Simulation summary

| Crystal | Space group | Functional | Unscreened plasma energy of the conduction electrons [eV] | Minimum unscreened plasma energy over polarizations [eV] | Lowest plasmon energy ħω_pl [eV] | Percentage of solar radiation absorbed by an opaque slab [%] | Luminous transmittance T_lum for a 10 nm thin film [%] | Bandwidth of hyperbolic dispersion [eV] |
|---|---|---|---|---|---|---|---|---|
| Zr2Au3 | I4/mmm, #139 | r2SCAN meta-GGA | 2.76 | 1.94 | 12.27 | 49 | 29 | 0.00 |